compound & symmetry & case & functional & result \\
\hline
Sr$_{2}$Zn$_{2}$O$_{2}$TeS & P3m1, No. 156 & - & HSE06 with spin–orbit coupling & intrinsic a-axis thermopower at 600 K -14 uV/K; undoped thermopower at 600 K with ∇T along c -1220 uV/K \\
HgCd2F6 & P42/mnm & - & r2SCAN & principal component of the electric field gradient at the mercury site 12.9 ×10²¹ V/m²; Hg quadrupolar asymmetry parameter η$_{Q}$ 0.01; magnitude of the Hg quadrupole coupling constant 120 MHz; highest-frequency Hg NQR line 60.2 MHz \\
AlOCl & Pmmn, No. 59 & hole-type charge carriers & HSE06 with spin–orbit coupling & Seebeck coefficient at 600 K and a carrier concentration of 1e+18 cm⁻³ 790 uV/K; Seebeck coefficient at 600 K and a carrier concentration of 1e+19 cm⁻³ 592 uV/K; Seebeck coefficient at 600 K and a carrier concentration of 1e+20 cm⁻³ 395 uV/K; Seebeck coefficient at 600 K and a carrier concentration of 1e+21 cm⁻³ 210 uV/K \\
Sr$_{2}$CaPN & P4/mmm, No. 123 & hole-type charge carriers & HSE06 with spin–orbit coupling & Seebeck coefficient at 600 K and a carrier concentration of 1e+18 cm⁻³ 548 uV/K; Seebeck coefficient at 600 K and a carrier concentration of 1e+19 cm⁻³ 352 uV/K; Seebeck coefficient at 600 K and a carrier concentration of 1e+20 cm⁻³ 177 uV/K; Seebeck coefficient at 600 K and a carrier concentration of 1e+21 cm⁻³ 66 uV/K \\